Calculated properties

Task: estimate the SOGGA11 result for YGeTeO6 in P312 (remark: doubtful: the average over energy may be far from the value at the Fermi level itself, and can even change the other way).
Answer: density of states within about 0.2 eV of the Fermi energy 0.545 states/eV per atom

Q: What does r2SCAN+rVV10 give for PtV3TiZr in R3m?
A: The density of states within about 0.2 eV of the Fermi energy is 0.808 states/eV per atom.